DFT results

The (10-13) surface of Ge2Te3 (space group P-31m) was studied in r2SCAN+rVV10, where its surface energy σ equals 0.26 J m⁻².
Within r2SCAN+rVV10, monoclinic TaTe₂I₂(010) surface (space group C2/m, monoclinic) is found to have a surface energy σ of 0.18 J m⁻².
Within r²SCAN, hexagonal TlAu₂TbAs₂(0001) surface (space group P6₃/mmc, hexagonal) is found to have a surface energy σ of 0.25 J m⁻².
triclinic TlGa₅O₆H₆F₁₂(1-10) surface (space group P-1, triclinic) was studied in r²SCAN, where its surface energy σ equals 0.62 J m⁻².
The (001) surface of Hf2N (space group I41/amd) was studied in r²SCAN, where its surface energy σ equals 1.95 J m⁻².
Within r²SCAN, orthorhombic AlZr₂Si(001) surface (space group Amm2, orthorhombic) is found to have a surface energy σ of 1.89 J m⁻².
Within r²SCAN, the (10-14) surface of Ca3Ge2S2 (space group R-3m) (remark: may be polar) is found to have a surface energy σ of 0.69 J m⁻².
orthorhombic InSc₃O₆(110) surface (space group Pcca, orthorhombic) was studied in r²SCAN, where its surface energy σ equals 1.43 J m⁻².